Computed values

cubic aluminum tantalate (F-43m, No. 216) was studied in HSE06+BSE, where its binding energy of the first direct exciton equals 2.161 eV, its E_X (lowest bright state) equals 4.582 eV and its refractive index at λ = 589 nm from the Bethe–Salpeter equation equals 1.598.

Within DFT-r2SCAN, tetragonal PbSrP (P4/nmm, No. 129) is found to have a density of states within about 0.2 eV of the Fermi energy of 0.257 states/eV per atom, a G_H of 23.14 GPa, a Hill-averaged Young's modulus of 58.61 GPa, an elastic modulus C11 of 69.17 GPa, an elastic modulus C12 of 44.34 GPa and an elastic modulus C13 of 14.65 GPa.

Within PBEsol+DMFT, NbWPd2 (Pmmm) is found to have a largest screened d-shell local moment in the paramagnetic phase of 0.053 μB, a largest equal-time local magnetic moment of any d shell of 1.737 μB and a quasiparticle mass enhancement of 1.060.

rhombohedral AuK4RbSb2 (R-3m, No. 166) was studied in vdW-DF3-opt1, where its CBM effective mass equals 0.20 m0.